Calculated properties

Formula, Space group, System, Functional, Remark, Result
elemental silicon, #227, "F_i at the undissociated 60° dislocation core, Burgers vector 1/2⟨110⟩, line along ⟨110⟩, glide plane (111), core structure: glide set, with a 5/7 ring and its core atoms paired along the line, one defect per 15.4 Å of line", HSE06 on r2SCAN geometries, not checked against measurements, ground-state charge of the core-segregated defect with EF at the middle of the band gap 1 e; most stable charge state in the bulk with the Fermi level at mid-gap 1 e; (+1/-1) transition level above the bulk valence band maximum for the defect in bulk material 0.83 eV
AlN, P63mc, "Ge on Al's site at the perfect basal screw dislocation, Burgers vector 1/3⟨11-20⟩, line along ⟨11-20⟩, core structure: shuffle set, in the middle of a six-membered ring, one defect per 12.4 Å of line", HSE06 on r2SCAN geometries, not checked against measurements, ground-state charge of the core-segregated defect with EF at the middle of the band gap 1 e; most stable charge state in the bulk with the Fermi level at mid-gap 1 e; (+1/-1) transition level above the bulk valence band maximum for the defect at the dislocation core 3.76 eV; (+1/-1) transition level above the bulk valence band maximum for the defect in bulk material 4.76 eV
SiC, P63mc, "Cr on Si's site at the Si core of the basal 90° Shockley partial, 4H polytype, Burgers vector 1/3⟨1-100⟩, line along ⟨11-20⟩, glide plane (0001), core structure: glide set, with the double-period reconstruction, one defect per 12.3 Å of line", HSE06 on r2SCAN geometries, not checked against measurements, ground-state charge of the core-segregated defect with EF at the middle of the band gap 0.00 e; most stable charge state in the bulk with the Fermi level at mid-gap 0.00 e; (+1/0) transition level above the bulk valence band maximum for the defect at the dislocation core 1.47 eV; (0/-1) transition level above the bulk valence band maximum for the defect at the dislocation core 1.65 eV; (+1/0) transition level above the bulk valence band maximum for the defect in bulk material 0.01 eV; (0/-1) transition level above the bulk valence band maximum for the defect in bulk material 2.36 eV
gallium monoarsenide, #216, "Fe_Ga at the Ga core of the Lomer edge dislocation, Burgers vector 1/2⟨110⟩, line along ⟨110⟩, glide plane (001), core structure: 5/7 ring, one defect per 16.0 Å of line", HSE06 on r2SCAN geometries, not checked against measurements; the crystal between the cell's cores is strongly sheared, "most stable charge state at the dislocation core with the Fermi level 47% of the way up the gap -1 e; stable q (bulk site, EF 47% of the way from VBM to CBM) -1 e; (0/-1) transition level above the bulk valence band maximum for the defect in bulk material 0.36 eV"
one additional Ag atom in an sp²-bonded amorphous BN network, -, "εF = Eg/2, referenced to the VBM", HSE06 on r2SCAN geometries, "not checked against measurements; the glass is a bond-switching model; the cell was lower at charge 0, which isn't counted", lowest-energy charge state 1 e
an extra Rh atom in amorphous Y2Si2O7, -, Fermi level at mid-gap, DD-PBE0 on r2SCAN geometries, not checked against measurements; a learned potential made the glass, lowest-energy charge state 1 e
iridium interstitial in amorphous WO₃, -, "εF = Eg/2, referenced to the VBM", HSE06 on r2SCAN geometries, not checked against measurements; a learned potential made the glass, lowest-energy charge state 3 e
extra Be atom in OSG (SiCOH) in which one quarter of the bridges are CH₂, -, "εF = Eg/2, referenced to the VBM", r2SCAN, not checked against measurements; the glass is a bond-switching model; no lower charge was tried, lowest-energy charge state 0.00 e
added tungsten atom in amorphous SiO₂ of normal density made by bond switching, -, "εF = Eg/2, referenced to the VBM", PBEsol on r2SCAN geometries, not checked against measurements; the glass is a bond-switching model; no lower charge was tried; this method may prefer other sites, lowest-energy charge state 0.00 e
InP, F-43m, "Bi on P's site at the In core of the 30° Shockley partial, Burgers vector 1/6⟨112⟩, line along ⟨110⟩, glide plane (111), core structure: glide set, with its core atoms paired along the line, one defect per 16.7 Å of line", HSE06 on r2SCAN geometries, not checked against measurements, "most stable charge state at the dislocation core with the Fermi level 65% of the way up the gap 0.00 e; stable q (bulk site, EF 65% of the way from VBM to CBM) 0.00 e"
a-C:H (36% H) containing one added Ir atom, -, "εF = Eg/2, referenced to the VBM", PBEsol on r2SCAN geometries, not checked against measurements; the glass is a bond-switching model; charge or spin leaves the guest in some cells, lowest-energy charge state 0.00 e
cadmium interstitial in amorphous Si₃N₄, -, "εF = Eg/2, referenced to the VBM", DD-PBE0 on r2SCAN geometries, not checked against measurements; a learned potential made the glass; no lower charge was tried; the guest binds to a flaw of the glass in some cells, lowest-energy charge state 0.00 e